Computed values

With ωB97M(2) with measured sublimation enthalpies, we obtain for the reaction Ru(dmbd)(CO)3(g) + 6 (CH3)2NNH2(g) → Ru(s) + 6 CH3NCH2(g) + 6 HCN(g) + 3 CO(g) + 11 H2(g) (dmbd: 2,3-dimethylbutadiene) (remark: the same calculation in ωB97M-V missed its lab check) a reaction enthalpy at 298 K of 10.55 eV.

With CCSD(T) with measured sublimation enthalpies, we obtain for the reaction RhH(CO)4(g) + 2 O2(g) → Rh(s) + 4 CO2(g) + 1/2 H2(g) a reaction enthalpy at 298 K of -10.59 eV.

Calculations on the reaction MoH2Cp2(g) + 2 SiH4(g) → MoSi2(s) + 2 CpH(g) + 4 H2(g) with ωB97M-V with measured sublimation enthalpies and rev-vdW-DF2's formation energy of the solid (remark: this method missed its lab check) yield a reaction enthalpy at 298 K of -2.10 eV.

Calculations on the reaction Cu(acac)2(g) + 4 Al(CH3)3(g) → CuAl2(s) + 2 Al(acac)(CH3)2(g) + 8/3 CH3CCH(g) + 20/3 H2(g) (acac: acetylacetonate) with ωB97M(2) with measured sublimation enthalpies and rev-vdW-DF2's formation energy of the solid (remark: the same calculation in ωB97M-V missed its lab check) yield a reaction enthalpy at 298 K of 1.41 eV.

Calculations on the reaction Mo(N(CH3)2)4(g) + 4 H2(g) → Mo(s) + 2 N2(g) + 8 CH4(g) with ωB97M-V with measured sublimation enthalpies (remark: this method missed its lab check) yield a reaction enthalpy at 298 K of -7.60 eV.

With ωB97M(2) with measured sublimation enthalpies and rev-vdW-DF2's formation energy of the solid, we obtain for the reaction Rh(acac)3(g) + Al(CH3)3(g) → RhAl(s) + 6 C2H4(g) + 6 CO(g) + 3 H2(g) (acac: acetylacetonate) (remark: the same calculation in ωB97M-V missed its lab check) a reaction enthalpy at 298 K of 6.56 eV.

With ωB97M(2) with measured sublimation enthalpies and rev-vdW-DF2's formation energy of the solid, we obtain for the overall reaction NbBr5(g) + (13/2) SiH3Cl(g) = NbSi2(s) + (5/4) SiBr4(g) + (13/4) SiH2Cl2(g) + (13/2) H2(g) (remark: the same calculation in ωB97M-V missed its lab check) a reaction enthalpy at 298 K of -3.17 eV.

With CCSD(T) with measured sublimation enthalpies, we obtain for IrH(PF3)4(g) + 1/4 HCHO(g) → Ir(s) + 4 PF3(g) + 1/4 CH4(g) + 1/4 H2O(g) a reaction enthalpy at 298 K of 2.04 eV.

With ωB97M(2) with measured sublimation enthalpies and rev-vdW-DF2's formation energy of the solid, we obtain for the reaction NiCp2(g) + 2 SiH4(g) → NiSi2(s) + 1/2 CpH(g) + 15/4 C2H4(g) (remark: the same calculation in ωB97M-V missed its lab check) a reaction enthalpy at 298 K of -1.29 eV.

Calculations on the reaction 3 Rh(acac)3(g) + 2 Si2H6(g) → Rh3Si4(s) + 9 CH3CCH(g) + 9 CH2CO(g) + 3/2 H2(g) + 9 H2O(g) (acac: acetylacetonate) with ωB97M(2) with measured sublimation enthalpies and rev-vdW-DF2's formation energy of the solid (remark: the same calculation in ωB97M-V missed its lab check) yield a reaction enthalpy at 298 K of 18.71 eV.

With CCSD(T) with measured sublimation enthalpies and rev-vdW-DF2's formation energy of the solid, we obtain for the reaction Ru(acac)2(CO)2(g) + 8 AlH3(N(CH3)3)(g) → RuAl6(s) + 2 AlH2(acac)(g) + 8 N(CH3)3(g) + 2 CO(g) + 10 H2(g) (acac: acetylacetonate) a reaction enthalpy at 298 K of -2.75 eV.

Calculations on the reaction TiF4(g) + 4/3 Si3H8(g) → TiSi2(s) + 2 SiF2(g) + 16/3 H2(g) with ωB97M-V with measured sublimation enthalpies and rev-vdW-DF2's formation energy of the solid (remark: this method missed its lab check) yield a reaction enthalpy at 298 K of 0.05 eV.

Calculations on the reaction 2 Ni(acac)2(g) + SiHCl3(g) + 3 H2(g) → Ni2Si(s) + 4 CH3C(O)CHCCH2(g) + 3 HCl(g) + 4 H2O(g) (acac: acetylacetonate) with CCSD(T) with measured sublimation enthalpies and rev-vdW-DF2's formation energy of the solid yield a reaction enthalpy at 298 K of 6.94 eV.

With CCSD(T) with measured sublimation enthalpies and rev-vdW-DF2's formation energy of the solid, we obtain for the reaction Ni(CH2CHCH2)Cp(g) + SiH2Cl2(g) → NiSi(s) + 8/5 CpH(g) + 1/5 H2(g) + 2 HCl(g) a reaction enthalpy at 298 K of 0.43 eV.

With CCSD(T) with measured sublimation enthalpies and rev-vdW-DF2's formation energy of the solid, we obtain for the reaction 2 Ni(tmeda)Cl2(g) + 10 Al(CH3)2Cl(g) → Ni2Al3(s) + 7 Al(CH3)Cl2(g) + 2 tmeda(g) + 13 CH3(g) (tmeda: tetramethylethylenediamine) a reaction enthalpy at 298 K of 18.13 eV.